Relaxed structures from a DFT study of a Ga vacancy near the interface of HfO2 on GaAs(110)

They can include metastable forms and reference structures, such as a clean host or a free molecule. Learned potentials proposed many of the starting structures, and made any amorphous part.

A periodic cell (As96Ga95H8Hf78O156, charge -2, net moment 1 μB), relaxed in HSE06:
433
Lattice="11.3358 12.0234 0 -11.3358 12.0234 0 -0.0142 0.5917 27.5038" pbc="T T T"
As -4.286 12.14 0.006
As 7.056 12.146 -0.002
Ga -3.128 14.297 0.129
Ga 8.224 14.297 0.135
As -10.092 12.133 0.306
As 1.238 12.121 0.311
As -4.444 16.402 0.293
As 6.908 16.402 0.289
As 1.311 4.048 0.434
Ga -8.511 14.084 0.44
Ga 2.822 14.058 0.438
As 1.315 16.062 0.432
Ga -2.637 10.374 0.499
Ga 8.694 10.379 0.485
Ga 2.663 10.148 0.583
Ga -8.678 10.16 0.58
Ga -2.835 18.191 0.635
Ga -2.818 6.167 0.663
As 1.282 8.081 0.722
As -4.002 8.319 0.656
As 7.339 8.322 0.654
As 1.288 20.104 0.719
Ga 2.626 6.033 0.802
Ga 2.623 18.046 0.803
As -1.52 2.191 2.206
Ga -5.496 12.219 2.205
Ga 5.84 12.203 2.199
As -1.525 14.198 2.199
Ga 0.01 0.241 2.41
As -7.029 10.245 2.377
As 4.307 10.246 2.377
Ga 0.009 12.237 2.425
As 4.291 14.14 2.411
As -7.05 14.153 2.428
Ga -5.702 16.218 2.426
Ga 5.656 16.193 2.416
Ga -0.033 4.117 2.487
As 4.288 6.224 2.532
Ga -5.632 8.242 2.52
Ga 5.683 8.239 2.501
Ga -0.034 16.108 2.468
As 4.316 18.233 2.501
As -1.384 6.162 2.592
As -1.358 10.22 2.551
As -1.389 18.163 2.568
As -1.379 22.279 2.56
Ga -0.09 20.227 2.708
Ga 0.002 8.191 2.81
Ga -2.831 14.181 4.309
Ga 8.503 14.182 4.319
As 1.447 4.205 4.436
Ga 2.815 10.125 4.391
Ga -8.474 10.258 4.408
As -4.252 12.184 4.352
As 1.452 12.212 4.422
As 7.068 12.194 4.352
As -9.909 12.258 4.431
Ga 2.911 14.167 4.446
As -4.272 16.176 4.428
As 1.466 16.176 4.41
As 7.071 16.174 4.414
Ga 2.761 6.321 4.509
As -4.22 8.164 4.496
As 7.089 8.198 4.501
Ga -2.829 10.187 4.498
Ga 8.482 10.219 4.51
Ga -8.447 14.232 4.456
Ga -2.878 18.183 4.511
Ga 2.858 18.21 4.493
Ga -2.806 6.115 4.611
As 1.47 20.239 4.555
As 1.306 8.265 4.821
As -1.407 2.219 6.339
As -1.405 14.19 6.336
Ga -0.067 4.309 6.4
As -1.275 6.439 6.449
As -7.083 10.211 6.43
As 4.218 10.206 6.433
Ga -5.65 12.202 6.372
Ga 0.045 12.184 6.449
Ga 5.664 12.17 6.373
Ga -5.69 16.226 6.45
Ga 0.024 16.192 6.398
Ga 5.687 16.181 6.446
Ga 0.001 0.216 6.452
As 4.233 6.203 6.496
Ga -5.647 8.211 6.477
Ga 5.635 8.21 6.481
As -1.384 10.189 6.48
As -7.068 14.201 6.476
As 4.269 14.187 6.475
As -1.403 18.203 6.467
As 4.287 18.209 6.486
Ga 0.008 20.223 6.529
As -1.395 22.234 6.489
As 1.244 8.207 8.282
Ga -2.826 14.203 8.347
Ga 8.504 14.209 8.343
As 1.443 4.231 8.359
Ga -2.749 6.163 8.353
Ga -8.506 10.225 8.443
As -4.2 12.164 8.351
As 7.107 12.185 8.361
As -4.256 16.204 8.446
As 1.46 16.207 8.383
As 7.097 16.213 8.449
Ga 2.768 6.318 8.497
As -4.227 8.169 8.473
As 7.084 8.204 8.472
Ga -2.763 10.136 8.511
Ga 2.768 10.088 8.457
Ga 8.531 10.187 8.5
As -9.931 12.22 8.485
As 1.427 12.175 8.491
Ga -8.518 14.23 8.464
Ga 2.837 14.168 8.47
Ga -2.839 18.214 8.461
Ga 2.869 18.212 8.492
As 1.447 20.211 8.51
As -1.361 2.219 10.326
Ga 0.06 4.229 10.347
Ga -5.656 12.191 10.327
Ga 5.664 12.177 10.335
As -1.362 14.227 10.33
As -1.4 6.201 10.427
Ga 0.154 8.131 10.442
Ga -5.676 8.232 10.442
Ga -5.728 16.22 10.432
Ga 0.06 16.223 10.364
Ga 5.636 16.197 10.43
As 4.234 6.223 10.51
Ga 5.635 8.236 10.461
As -1.314 10.132 10.519
As -7.132 10.219 10.464
As 4.188 10.216 10.46
Ga 0.015 12.195 10.521
As -7.099 14.183 10.471
As 4.24 14.178 10.482
As -1.408 18.2 10.453
As 4.265 18.232 10.522
Ga 0.05 20.171 10.527
As -1.341 22.19 10.509
Ga 0.014 24.245 10.535
As -4.051 12.181 12.198
As 7.282 12.187 12.199
Ga -2.847 14.305 12.241
Ga 8.496 14.306 12.241
As 1.526 4.179 12.325
Ga -2.929 6.216 12.329
As 1.525 16.191 12.332
As -4.317 16.222 12.435
As 7.032 16.225 12.437
Ga -2.955 18.24 12.358
As -4.308 8.227 12.456
As 7.022 8.233 12.464
Ga -2.753 10.114 12.484
Ga 8.568 10.123 12.497
Ga -8.594 10.215 12.488
Ga 2.743 10.198 12.488
As 1.453 8.111 12.571
As -9.97 12.236 12.635
As 1.362 12.224 12.633
Ga 2.908 14.144 12.576
Ga -8.427 14.163 12.575
Ga 2.973 18.166 12.643
As 1.458 20.14 12.567
Ga 2.977 6.155 12.652
Ga -5.651 12.101 13.926
Ga 5.684 12.099 13.929
Ga -0.002 4.503 14.148
As -1.318 2.342 14.2
As -1.322 14.36 14.198
Ga -0.007 16.516 14.152
As -1.666 6.244 14.404
Ga -0.147 8.196 14.416
As -7.176 10.236 14.409
As 4.157 10.24 14.415
As -1.661 18.266 14.407
Ga -0.151 20.222 14.417
Ga -5.687 8.246 14.504
Ga 5.648 8.253 14.521
Ga -5.639 16.185 14.53
Ga 5.697 16.182 14.521
Ga -0.202 12.229 14.618
Ga 11.133 12.237 14.62
As -6.985 14.082 14.559
As 4.349 14.082 14.561
As -1.538 10.195 14.685
As -1.532 22.221 14.682
As 4.301 6.183 14.77
As 4.294 18.206 14.755
H -2.366 14.417 15.293
H 8.973 14.413 15.296
O 1.142 5.04 15.458
O 1.143 17.064 15.451
O -4.857 11.693 15.604
O 6.485 11.695 15.604
H -4.743 8.468 15.735
H 6.599 8.479 15.746
O -4.313 16.153 15.97
O 7.016 16.155 15.968
O 0.402 8.021 16.328
O 0.406 20.046 16.319
O 0.085 0.741 16.516
O 0.084 12.766 16.516
Hf -6.966 11.951 16.609
Hf 4.369 11.952 16.61
Hf -3.009 5.617 16.729
Hf -3.005 17.641 16.734
Hf 1.569 6.265 16.826
Hf 1.573 18.286 16.822
O -2.678 7.904 17.215
O -2.673 19.925 17.216
O -2.275 3.822 17.309
Hf -1.101 9.076 17.325
O -2.268 15.848 17.31
Hf -1.098 21.099 17.327
O -4.802 6.307 17.438
Hf -4.109 11.617 17.388
Hf 7.225 11.616 17.389
O -4.797 18.328 17.441
O -8.599 10.777 17.483
O 2.736 10.778 17.485
O -8.253 13.236 17.47
O -5.475 13.227 17.473
O 3.081 13.236 17.47
O 5.862 13.229 17.472
Hf -0.945 2.338 17.641
O 3.239 7.506 17.637
Hf -0.944 14.36 17.64
Hf -4.411 14.898 17.629
Hf 6.925 14.899 17.629
O 3.241 19.527 17.636
O 2.896 4.933 17.716
O -2.803 13.343 17.703
O 8.536 13.34 17.708
O 2.898 16.954 17.712
O -5.967 10.528 17.77
O 5.368 10.53 17.772
O -2.362 10.667 17.821
O 8.973 10.663 17.819
O -6.241 15.816 17.864
O 5.096 15.817 17.868
Hf 4.639 5.957 18.003
Hf 4.64 17.978 18.011
O 0.255 5.565 18.074
Hf -10.035 12.217 18.06
Hf 1.299 12.215 18.061
O 0.256 17.591 18.07
O 1.082 2.48 18.21
O 1.081 14.504 18.211
Hf -8.127 15.063 18.39
Hf 3.21 15.061 18.39
Hf -7.631 9.316 18.474
Hf 3.703 9.316 18.476
O -2.613 5.96 18.735
O 0.061 10.44 18.676
O -2.61 17.985 18.738
O 0.061 22.462 18.673
Hf -3.91 7.573 18.924
Hf -3.91 19.597 18.926
O -0.515 0.954 19.131
O -0.713 7.961 19.064
O -0.518 12.978 19.133
O -0.706 19.983 19.062
O -6.057 7.76 19.231
O 5.28 7.762 19.228
O -4.08 11.798 19.495
O 7.255 11.797 19.495
Hf -0.788 5.954 19.649
Hf -2.008 11.718 19.598
Hf 9.327 11.72 19.594
Hf -0.785 17.974 19.65
O -0.918 3.475 19.679
O -4.178 15.255 19.667
O 7.156 15.254 19.668
O -0.916 15.503 19.683
O 2.153 9.095 19.866
O -3.666 9.28 19.875
O 7.672 9.28 19.879
O 2.153 21.118 19.865
O -9.398 12.717 19.988
O 1.937 12.719 19.988
O -6.994 14.181 20.049
O 4.342 14.181 20.05
O -6.42 17.265 19.985
O 4.914 17.265 19.99
O 2.252 3.763 20.057
O 2.253 15.788 20.055
O -7.122 10.363 20.216
O 4.212 10.368 20.217
Hf 0.719 2.426 20.436
Hf 0.16 9.175 20.375
Hf 0.72 14.451 20.436
Hf 0.161 21.201 20.374
Hf -5.055 10.487 20.655
Hf 6.28 10.488 20.656
O -4.085 6.827 20.828
O -4.087 18.849 20.826
Hf -2.558 3.406 20.934
Hf -2.558 15.43 20.935
O -2.397 13.288 20.978
O 8.939 13.288 20.975
Hf -5.808 15.492 20.975
Hf 5.529 15.489 20.978
O 0.668 6.389 21.053
O -1.216 10.613 21.084
O 0.669 18.407 21.056
O -1.215 22.64 21.081
O -1.934 5.298 21.231
Hf -7.844 12.63 21.249
Hf 3.493 12.626 21.248
O -1.936 17.323 21.232
Hf 5.26 6.813 21.253
Hf 5.263 18.837 21.257
O 3.29 7.076 21.451
O 3.291 19.099 21.452
Hf 2.264 5.173 21.571
O -5.915 12.112 21.618
O 5.422 12.112 21.619
Hf 2.268 17.193 21.572
O -1.282 8.059 21.689
Hf -8.214 9.171 21.743
Hf 3.12 9.172 21.746
O -1.279 20.084 21.684
O -6.051 8.834 21.885
O 5.284 8.835 21.882
O 0.163 1.296 22.086
O 0.896 3.701 22.116
O 0.162 13.319 22.085
O 0.902 15.722 22.119
O -4.119 16.361 22.122
O 7.22 16.361 22.124
O 1.139 8.925 22.229
O -7.23 16.305 22.25
O 1.14 20.947 22.229
O -3.809 10.854 22.346
O 7.53 10.858 22.344
O 4.107 16.304 22.254
Hf -3.164 6.266 22.587
O -8.283 11.069 22.559
O 3.052 11.069 22.559
O -8.445 13.9 22.593
O 2.894 13.897 22.593
Hf -3.169 18.29 22.587
O -5.411 14.345 22.715
O 5.926 14.345 22.716
Hf -2.14 21.607 22.744
Hf -2.137 9.583 22.751
O -2.019 2.994 22.855
Hf -1.665 12.93 22.873
Hf 9.67 12.926 22.868
O -2.022 15.021 22.858
Hf 0.197 7.257 23.073
Hf 0.196 19.278 23.067
O -5.459 6.515 23.179
O -5.463 18.538 23.177
O -3.593 8.274 23.341
O -3.596 20.299 23.333
O 1.777 5.901 23.386
Hf -5.08 12.277 23.409
Hf 6.256 12.279 23.411
O 1.779 17.927 23.387
O -1.353 6.066 23.625
O -1.355 18.09 23.623
Hf 0.948 2.422 23.747
Hf 0.955 14.435 23.747
O -1.31 11.154 23.799
O -1.308 23.174 23.798
Hf -5.534 8.651 23.917
Hf 5.796 8.652 23.916
O -7.809 8.851 23.951
O 3.528 8.853 23.954
O -3.427 13.166 24.044
O 7.912 13.166 24.043
Hf -7.114 15.066 23.969
Hf 4.226 15.065 23.973
Hf -3.737 15.21 24.021
Hf 7.607 15.211 24.025
O -1.076 8.61 24.187
O -1.083 20.631 24.183
O -5.798 10.607 24.303
O 5.54 10.608 24.301
O -3.526 5.328 24.485
O -6.749 12.975 24.484
O 4.588 12.976 24.487
O -3.529 17.35 24.483
O -0.618 1.449 24.611
Hf -7.922 11.375 24.556
Hf 3.413 11.373 24.557
O -0.616 13.474 24.611
O -9.617 12.436 24.667
O 1.72 12.44 24.665
O 2.421 3.224 24.836
O 4.007 5.039 24.791
O 2.423 15.25 24.834
O 4.01 17.064 24.801
O 0.18 4.236 24.894
O 0.181 16.26 24.896
O -5.416 15.561 25.017
O 5.924 15.561 25.017
O 0.881 7.285 25.168
Hf -5.521 17.706 25.207
Hf 5.82 17.705 25.21
O 0.878 19.31 25.167
Hf 2.031 5.257 25.298
O 0.955 9.882 25.335
Hf 2.03 17.278 25.295
O 0.953 21.901 25.335
Hf -1.519 5.101 25.388
Hf -0.029 11.673 25.41
Hf -1.521 17.119 25.383
Hf -0.03 23.698 25.405
O -5.652 7.622 25.56
O 5.695 7.622 25.56
Hf 2.54 8.544 25.694
Hf 2.541 20.567 25.681
O -2.518 3.385 25.787
O -2.525 15.408 25.79
Hf -0.606 8.581 26.102
Hf -0.608 20.603 26.09
O -7.925 10.32 26.313
O 3.418 10.323 26.309
O 3.114 6.769 26.414
O 3.102 18.797 26.421
O -1.599 6.794 26.57
O -1.331 10.437 26.594
O -1.599 18.813 26.568
O -1.326 22.459 26.598
H -7.46 14.641 26.79
H 3.867 14.637 26.781
H -4.913 8.868 26.962
H 6.434 8.866 26.956

A periodic cell (As96Ga95H8Hf78O156, charge -3), relaxed in HSE06:
433
Lattice="11.3358 12.0234 0 -11.3358 12.0234 0 -0.0142 0.5917 27.5038" pbc="T T T"
As -4.281 12.14 0.009
As 7.055 12.149 -0.001
Ga -3.116 14.292 0.143
Ga 8.224 14.3 0.145
As -10.094 12.135 0.305
As 1.236 12.123 0.311
As -4.435 16.397 0.289
As 6.906 16.405 0.293
As 1.297 4.054 0.428
Ga -8.517 14.092 0.44
Ga 2.821 14.059 0.439
As 1.313 16.066 0.432
Ga -2.629 10.38 0.523
Ga 8.692 10.382 0.489
Ga -8.675 10.163 0.585
Ga 2.662 10.152 0.585
Ga -2.836 18.193 0.637
Ga -2.821 6.174 0.668
As 1.277 8.085 0.724
As -4.001 8.326 0.66
As 7.339 8.325 0.655
As 1.289 20.106 0.718
Ga 2.619 6.037 0.803
Ga 2.625 18.048 0.807
As -1.521 2.195 2.21
Ga -5.494 12.224 2.214
Ga 5.831 12.203 2.199
As -1.523 14.192 2.206
Ga 0.009 0.243 2.413
As -7.027 10.246 2.379
As 4.298 10.248 2.384
Ga 0.013 12.223 2.435
As 4.282 14.139 2.417
As -7.056 14.153 2.421
Ga -5.699 16.213 2.42
Ga 5.65 16.192 2.424
Ga -0.038 4.126 2.494
As 4.296 6.216 2.515
Ga -5.619 8.248 2.539
Ga 5.676 8.242 2.5
Ga -0.038 16.104 2.472
As 4.319 18.239 2.505
As -1.386 6.171 2.595
As -1.379 10.23 2.587
As -1.39 18.163 2.57
As -1.38 22.28 2.562
Ga -0.091 20.227 2.711
Ga -0.006 8.208 2.828
As -4.257 12.188 4.35
Ga -2.839 14.184 4.321
Ga 8.496 14.187 4.323
As 1.448 4.202 4.435
Ga 2.791 10.127 4.4
Ga -8.471 10.257 4.413
As 7.063 12.197 4.351
As -9.909 12.254 4.431
As -4.276 16.179 4.424
As 1.461 16.172 4.412
As 7.073 16.185 4.416
Ga 2.776 6.315 4.492
As -4.2 8.203 4.504
As 7.082 8.201 4.5
Ga 8.475 10.221 4.51
As 1.419 12.206 4.452
Ga 2.89 14.148 4.451
Ga -8.451 14.235 4.454
Ga -2.886 18.186 4.512
Ga 2.855 18.205 4.494
Ga -2.81 6.141 4.62
Ga -2.779 10.244 4.626
As 1.469 20.238 4.556
As 1.324 8.231 4.822
As -1.409 2.206 6.339
As -1.409 14.19 6.338
Ga -0.074 4.296 6.4
As -1.257 6.423 6.448
As -7.077 10.213 6.43
As 4.209 10.205 6.434
Ga -5.65 12.218 6.37
Ga 5.653 12.169 6.373
Ga -5.69 16.227 6.45
Ga 0.01 16.185 6.397
Ga 5.681 16.18 6.445
Ga -0.001 0.209 6.452
As 4.234 6.196 6.494
Ga -5.636 8.208 6.475
Ga 5.625 8.209 6.481
As -1.229 9.959 6.469
Ga -0.083 12.1 6.45
As -7.077 14.206 6.475
As 4.261 14.186 6.474
As -1.408 18.204 6.467
As 4.285 18.211 6.485
Ga 0.003 20.219 6.529
As -1.399 22.229 6.488
Ga -2.754 6.185 8.343
As 1.258 8.176 8.273
Ga -2.837 14.204 8.339
Ga 8.499 14.213 8.341
As 1.444 4.229 8.358
Ga -8.503 10.224 8.438
Ga -2.718 10.191 8.373
As -4.215 12.173 8.356
As 7.102 12.188 8.361
As -4.259 16.207 8.45
As 1.455 16.204 8.379
As 7.097 16.222 8.445
Ga 2.782 6.313 8.511
As -4.208 8.207 8.462
As 7.078 8.207 8.473
Ga 2.743 10.09 8.45
Ga 8.524 10.188 8.499
As -9.931 12.217 8.484
As 1.393 12.17 8.464
Ga 2.816 14.149 8.463
Ga -8.522 14.232 8.464
Ga -2.846 18.216 8.46
Ga 2.865 18.207 8.49
As 1.446 20.21 8.508
As -1.363 2.221 10.325
Ga 0.056 4.235 10.341
Ga -5.659 12.199 10.319
Ga 5.655 12.175 10.332
As -1.364 14.219 10.326
As -1.403 6.206 10.421
Ga 0.144 8.145 10.421
Ga -5.663 8.237 10.422
Ga -5.723 16.216 10.438
Ga 0.053 16.215 10.36
Ga 5.632 16.194 10.422
As 4.244 6.214 10.523
Ga 5.628 8.237 10.462
As -1.334 10.136 10.475
As -7.13 10.219 10.463
As 4.178 10.215 10.453
Ga 0.015 12.18 10.509
As -7.105 14.185 10.476
As 4.231 14.176 10.475
As -1.41 18.198 10.452
As 4.269 18.236 10.517
Ga 0.048 20.169 10.523
As -1.344 22.189 10.509
Ga 0.011 24.245 10.531
As -4.052 12.177 12.194
As 7.278 12.186 12.196
Ga -2.843 14.298 12.239
Ga 8.493 14.305 12.238
As 1.519 4.181 12.327
Ga -2.931 6.218 12.322
As 1.523 16.191 12.328
As -4.309 8.23 12.45
As -4.311 16.215 12.44
As 7.028 16.225 12.433
Ga -2.956 18.238 12.358
As 7.019 8.232 12.466
Ga -2.743 10.111 12.455
Ga 8.565 10.121 12.496
Ga -8.592 10.215 12.481
Ga 2.74 10.197 12.485
As 1.445 8.112 12.563
As -9.971 12.236 12.633
As 1.36 12.223 12.629
Ga 2.905 14.141 12.571
Ga -8.431 14.167 12.573
Ga 2.976 18.165 12.635
As 1.457 20.14 12.565
Ga 2.971 6.158 12.652
Ga -5.649 12.098 13.923
Ga 5.682 12.097 13.927
Ga -0.009 4.503 14.149
As -1.323 2.339 14.202
As -1.318 14.355 14.202
Ga -0.006 16.512 14.151
As -1.671 6.246 14.404
Ga -0.147 8.197 14.413
As -7.179 10.236 14.408
As 4.154 10.239 14.416
As -1.66 18.263 14.408
Ga -0.15 20.22 14.415
Ga -5.684 8.247 14.497
Ga 5.646 8.252 14.523
Ga -5.639 16.182 14.529
Ga 5.696 16.181 14.517
Ga -0.198 12.221 14.613
Ga 11.134 12.235 14.615
As -6.986 14.079 14.559
As 4.347 14.081 14.56
As -1.542 10.193 14.682
As -1.532 22.219 14.684
As 4.299 6.18 14.776
As 4.293 18.206 14.754
H -2.362 14.411 15.299
H 8.966 14.403 15.297
O 1.134 5.031 15.467
O 1.143 17.061 15.453
O -4.858 11.693 15.606
O 6.486 11.696 15.604
H -4.746 8.468 15.734
H 6.596 8.478 15.75
O -4.312 16.151 15.973
O 7.016 16.154 15.969
O 0.402 8.017 16.331
O 0.407 20.044 16.32
O 0.086 0.739 16.517
O 0.085 12.762 16.52
Hf -6.966 11.951 16.605
Hf 4.369 11.952 16.607
Hf -3.009 5.614 16.726
Hf -3.003 17.637 16.733
Hf 1.568 6.263 16.825
Hf 1.574 18.285 16.82
O -2.678 7.907 17.216
O -2.671 19.925 17.218
O -2.273 3.821 17.308
Hf -1.101 9.078 17.32
O -2.265 15.846 17.311
Hf -1.096 21.099 17.325
O -4.801 6.307 17.437
Hf -4.111 11.614 17.389
Hf 7.225 11.614 17.389
O -4.794 18.327 17.442
O -8.599 10.776 17.482
O 2.737 10.777 17.485
O -8.252 13.235 17.471
O -5.473 13.226 17.475
O 3.083 13.236 17.472
O 5.864 13.228 17.473
Hf -0.944 2.337 17.638
O 3.239 7.505 17.639
Hf -0.941 14.355 17.634
Hf -4.41 14.896 17.631
Hf 6.926 14.898 17.629
O 3.241 19.527 17.637
O 2.897 4.932 17.718
O -2.801 13.34 17.707
O 8.537 13.339 17.711
O 2.899 16.954 17.712
O -5.967 10.527 17.77
O 5.37 10.53 17.771
O -2.362 10.668 17.824
O 8.973 10.662 17.82
O -6.24 15.814 17.864
O 5.097 15.816 17.869
Hf 4.64 5.957 18
Hf 4.641 17.979 18.01
O 0.261 5.566 18.082
Hf -10.034 12.216 18.06
Hf 1.301 12.214 18.062
O 0.26 17.592 18.072
O 1.083 2.479 18.21
O 1.082 14.505 18.211
Hf -8.125 15.062 18.39
Hf 3.212 15.061 18.39
Hf -7.63 9.316 18.474
Hf 3.705 9.316 18.476
O -2.611 5.959 18.733
O 0.063 10.441 18.674
O -2.607 17.983 18.739
O 0.062 22.461 18.673
Hf -3.91 7.572 18.922
Hf -3.908 19.595 18.926
O -0.514 0.953 19.131
O -0.715 7.963 19.064
O -0.517 12.98 19.134
O -0.706 19.982 19.063
O -6.056 7.76 19.23
O 5.282 7.762 19.227
O -4.082 11.798 19.497
O 7.255 11.796 19.495
Hf -2.009 11.722 19.597
Hf 9.327 11.72 19.593
O -0.918 3.474 19.679
Hf -0.789 5.959 19.651
O -4.177 15.255 19.668
O 7.157 15.254 19.669
O -0.913 15.507 19.686
Hf -0.784 17.972 19.65
O 2.153 9.096 19.866
O -3.668 9.279 19.875
O 7.673 9.278 19.88
O 2.153 21.118 19.866
O -9.397 12.717 19.988
O 1.939 12.72 19.988
O -6.992 14.18 20.049
O 4.344 14.181 20.05
O -6.418 17.265 19.984
O 4.916 17.265 19.99
O 2.254 3.761 20.058
O 2.255 15.788 20.056
O -7.121 10.362 20.216
O 4.214 10.366 20.217
Hf 0.72 2.426 20.435
Hf 0.16 9.177 20.374
Hf 0.721 14.452 20.436
Hf 0.161 21.2 20.374
Hf -5.054 10.486 20.657
Hf 6.282 10.487 20.657
O -4.084 6.827 20.827
O -4.086 18.848 20.826
Hf -2.556 3.406 20.934
Hf -2.557 15.432 20.936
O -2.397 13.29 20.978
O 8.939 13.287 20.974
Hf -5.807 15.492 20.976
Hf 5.53 15.489 20.98
O 0.669 6.39 21.054
O -1.217 10.615 21.082
O 0.669 18.407 21.057
O -1.215 22.64 21.081
O -1.934 5.298 21.232
Hf -7.844 12.631 21.25
Hf 3.494 12.628 21.248
O -1.936 17.325 21.234
Hf 5.261 6.812 21.253
Hf 5.264 18.836 21.257
O 3.29 7.076 21.45
O 3.292 19.099 21.452
Hf 2.263 5.174 21.571
O -5.916 12.11 21.619
O 5.422 12.111 21.619
Hf 2.268 17.194 21.574
O -1.281 8.061 21.689
Hf -8.214 9.171 21.744
Hf 3.121 9.172 21.747
O -1.278 20.085 21.685
O -6.05 8.834 21.885
O 5.285 8.834 21.882
O 0.163 1.296 22.084
O 0.893 3.702 22.113
O 0.163 13.32 22.083
O 0.902 15.723 22.119
O -4.118 16.361 22.123
O 7.221 16.361 22.125
O 1.14 8.926 22.227
O -7.23 16.306 22.249
O 1.141 20.947 22.228
O -3.81 10.854 22.346
O 7.532 10.86 22.343
O 4.109 16.305 22.255
Hf -3.165 6.267 22.589
O -8.284 11.069 22.558
O 3.051 11.07 22.557
O -8.446 13.901 22.59
O 2.895 13.899 22.592
Hf -3.169 18.29 22.589
O -5.413 14.344 22.713
O 5.926 14.345 22.715
Hf -2.14 21.607 22.745
Hf -2.136 9.584 22.752
O -2.017 2.992 22.854
Hf -1.664 12.929 22.872
Hf 9.67 12.924 22.867
O -2.02 15.021 22.857
Hf 0.197 7.259 23.075
Hf 0.197 19.278 23.069
O -5.458 6.515 23.178
O -5.462 18.538 23.176
O -3.593 8.275 23.341
O -3.597 20.3 23.334
O 1.777 5.901 23.385
Hf -5.081 12.278 23.41
Hf 6.256 12.28 23.411
O 1.781 17.927 23.388
O -1.353 6.068 23.625
O -1.355 18.091 23.625
Hf 0.945 2.425 23.747
Hf 0.955 14.435 23.747
O -1.311 11.155 23.799
O -1.308 23.173 23.798
Hf -5.535 8.65 23.918
Hf 5.793 8.65 23.917
O -7.81 8.851 23.951
O 3.528 8.854 23.954
O -3.426 13.166 24.041
O 7.913 13.166 24.042
Hf -7.113 15.067 23.969
Hf 4.228 15.065 23.974
Hf -3.731 15.21 24.026
Hf 7.613 15.211 24.029
O -1.075 8.611 24.187
O -1.082 20.631 24.183
O -5.799 10.607 24.301
O 5.542 10.607 24.299
O -3.525 5.33 24.486
O -6.75 12.975 24.483
O 4.588 12.975 24.485
O -3.528 17.352 24.484
O -0.619 1.449 24.609
Hf -7.924 11.375 24.556
Hf 3.41 11.373 24.557
O -0.616 13.474 24.61
O -9.617 12.439 24.665
O 1.72 12.443 24.661
O 2.42 3.226 24.83
O 4.009 5.038 24.794
O 2.423 15.251 24.831
O 4.013 17.063 24.803
O 0.179 4.236 24.889
O 0.182 16.261 24.895
O -5.414 15.559 25.014
O 5.927 15.559 25.015
O 0.88 7.287 25.167
Hf -5.519 17.703 25.212
Hf 5.823 17.703 25.216
O 0.879 19.312 25.166
Hf 2.031 5.259 25.299
O 0.956 9.886 25.329
Hf 2.032 17.279 25.299
O 0.954 21.903 25.333
Hf -1.516 5.104 25.392
Hf -0.029 11.674 25.415
Hf -1.519 17.12 25.387
Hf -0.028 23.7 25.408
O -5.652 7.62 25.56
O 5.696 7.62 25.56
Hf 2.536 8.547 25.701
Hf 2.541 20.569 25.685
O -2.516 3.388 25.787
O -2.52 15.407 25.785
Hf -0.608 8.585 26.107
Hf -0.608 20.606 26.093
O -7.925 10.322 26.312
O 3.42 10.325 26.307
O 3.112 6.769 26.411
O 3.103 18.798 26.421
O -1.602 6.799 26.568
O -1.326 10.44 26.597
O -1.598 18.817 26.567
O -1.325 22.461 26.596
H 3.865 14.644 26.78
H -7.472 14.65 26.782
H -4.911 8.883 26.965
H 6.436 8.873 26.955
